crystal & symmetry & method & result \\
\hline
zirconium niobium nickel phosphide (Zr4NbNi4P4) & No. 87 & DFT (r2SCAN) & interband ε2 (3 eV) 14; interband ε2 (5 eV) 11 \\
lanthanum gold gallium silicide (LaAu2GaSi) & No. 129 & DFT (r2SCAN) & interband ε2 (0.5 eV) 53; interband ε2 (0.75 eV) 27; interband ε2 (1 eV) 20; interband ε2 (1.25 eV) 16; interband ε2 (1.5 eV) 13; interband ε2 (2 eV) 17 \\
SrIrPdAl2 & P4/nmm & DFT (r2SCAN) & interband ε2 (0.5 eV) 83; interband ε2 (0.75 eV) 44; interband ε2 (1 eV) 34; interband ε2 (1.25 eV) 25; interband ε2 (1.5 eV) 22; interband ε2 (2 eV) 14 \\
intermetallic MgHfZn4 & No. 191 & DFT (r2SCAN) & interband ε2 (3 eV) 16; interband ε2 (5 eV) 9.6 \\
intermetallic Mg4IrAu3 & No. 123 & DFT (r2SCAN) & interband ε2 (0.5 eV) 75; interband ε2 (0.75 eV) 51; interband ε2 (1 eV) 51; interband ε2 (1.25 eV) 45; interband ε2 (1.5 eV) 32; interband ε2 (2 eV) 15 \\
zinc indium antimonide (ZnIn6Sb2) & No. 189 & r2SCAN+rVV10 & interband ε2 (0.5 eV) 106; interband ε2 (0.75 eV) 99; interband ε2 (1 eV) 75; interband ε2 (1.25 eV) 60; interband ε2 (1.5 eV) 57; interband ε2 (2 eV) 35 \\
Sr2Pt7AlP3 & I-4m2 & DFT (r2SCAN) & interband ε2 (3 eV) 11; interband ε2 (5 eV) 6.9 \\
zirconium titanium indium nitride (ZrTi3In2N2) & No. 156 & DFT (r2SCAN) & interband ε2 (0.5 eV) 45; interband ε2 (0.75 eV) 35; interband ε2 (1 eV) 29; interband ε2 (1.25 eV) 28; interband ε2 (1.5 eV) 27; interband ε2 (2 eV) 22 \\
intermetallic NiPt2 & No. 139 & DFT (r2SCAN) & interband ε2 (0.5 eV) 85; interband ε2 (0.75 eV) 56; interband ε2 (1 eV) 46; interband ε2 (1.25 eV) 32; interband ε2 (1.5 eV) 29; interband ε2 (2 eV) 23 \\
intermetallic Rh5ZnGa4 & No. 123 & DFT (r2SCAN) & interband ε2 (3 eV) 13; interband ε2 (5 eV) 4.5 \\
titanium platinum oxide (Ti3PtO) & No. 63 & DFT (r2SCAN) & interband ε2 (0.5 eV) 76; interband ε2 (0.75 eV) 57; interband ε2 (1 eV) 38; interband ε2 (1.25 eV) 34; interband ε2 (1.5 eV) 32; interband ε2 (2 eV) 24 \\
Sr3Mn2IrO9 & P-3m1 & r2SCAN+U & interband ε2 (3 eV) 3.6; interband ε2 (5 eV) 2.6 \\
palladium zirconium selenide (Pd2ZrSe3) & No. 11 & r2SCAN+rVV10 & interband ε2 (3 eV) 11; interband ε2 (5 eV) 6.4 \\
La2PtIn8 & P4/mmm & DFT (r2SCAN) & interband ε2 (0.5 eV) 74; interband ε2 (0.75 eV) 49; interband ε2 (1 eV) 38; interband ε2 (1.25 eV) 34; interband ε2 (1.5 eV) 30; interband ε2 (2 eV) 26 \\
intermetallic Ca4Ni3In16 & No. 123 & DFT (r2SCAN) & interband ε2 (3 eV) 11; interband ε2 (5 eV) 4.7 \\
TaNbPtAu & P4mm & DFT (r2SCAN) & interband ε2 (3 eV) 18; interband ε2 (5 eV) 12 \\
LaRhTl & P-62m & DFT (r2SCAN) & interband ε2 (0.5 eV) 90; interband ε2 (0.75 eV) 51; interband ε2 (1 eV) 26; interband ε2 (1.25 eV) 25; interband ε2 (1.5 eV) 18; interband ε2 (2 eV) 20 \\
intermetallic Mg6PtBi2 & No. 189 & DFT (r2SCAN) & interband ε2 (0.5 eV) 12; interband ε2 (0.75 eV) 13; interband ε2 (1 eV) 17; interband ε2 (1.25 eV) 20; interband ε2 (1.5 eV) 17; interband ε2 (2 eV) 24 \\
potassium silver bromide (K3Ag2Br7) & No. 139 & r2SCAN+rVV10 & interband ε2 (0.5 eV) 7.2; interband ε2 (0.75 eV) 7.7; interband ε2 (1 eV) 7.9; interband ε2 (1.25 eV) 6.1; interband ε2 (1.5 eV) 2.0; interband ε2 (2 eV) 0.97 \\
lanthanum hafnium nitride (La3HfN4) & No. 65 & DFT (r2SCAN) & interband ε2 (3 eV) 4.0; interband ε2 (5 eV) 5.4 \\
Zr6FePd2 & P-62m & DFT (r2SCAN) & interband ε2 (0.5 eV) 141; interband ε2 (0.75 eV) 78; interband ε2 (1 eV) 44; interband ε2 (1.25 eV) 37; interband ε2 (1.5 eV) 29; interband ε2 (2 eV) 22 \\
intermetallic FeGaAl & No. 107 & DFT (r2SCAN) & interband ε2 (3 eV) 25; interband ε2 (5 eV) 16 \\
Rh2PdSi & P4/mmm & DFT (r2SCAN) & interband ε2 (3 eV) 12; interband ε2 (5 eV) 6.6 \\
intermetallic Ca2NiCuGa & No. 44 & DFT (r2SCAN) & interband ε2 (3 eV) 5.9; interband ε2 (5 eV) 4.3 \\